Sn₂PtRuNb₂ (#122); DFT (r2SCAN); mn* parallel to the (001) plane: 0.29 m₀; electron effective mass along c: 0.27 m₀
V₂MgCu₂O₈ (#12); DFT (r2SCAN); electron effective mass along b: 7.6 m₀; electron effective mass along c: 12 m₀
C16H21NO2 (P21); r²SCAN+rVV10; electron effective mass along b: 1.3 m₀
C6H15BaO13P3 (P-1); r²SCAN+rVV10; electron effective mass along a: 1.6 m₀
Re₃Se₄Cl (#2); r²SCAN+rVV10; electron mass 23° off the [11̄0] direction: 1.2 m₀; effective mass of electrons at an angle of 22° to the crystallographic b axis: 1.6 m₀; me* at 6° from the ab-plane normal: 5.7 m₀
Sr₂Si₂O₅(OH)₂·H₂O (#43); DFT (r2SCAN); electron effective mass along b: 0.46 m₀; electron effective mass along a: 0.47 m₀; electron effective mass along c: 0.47 m₀
Hf₂Ag₃F₁₄ (#2); DFT (r2SCAN); electron effective mass m* along a direction tilted 36° from the reciprocal axis a*: 1.8 m₀; effective mass of electrons at an angle of 36° to the crystallographic b axis: 12 m₀; electron effective mass perpendicular to the ab plane: 44 m₀
W₃Te₂Se₄ (#156); r²SCAN+rVV10; mn* parallel to the (001) plane: 0.32 m₀